Simulation summary

ZrCoRhIn (space group F-43m) by r2SCAN → modulus of rigidity 72 GPa, Young modulus 188 GPa
MnPd2Al2 (space group I4mm) by r2SCAN → modulus of rigidity 53 GPa, Young modulus 139 GPa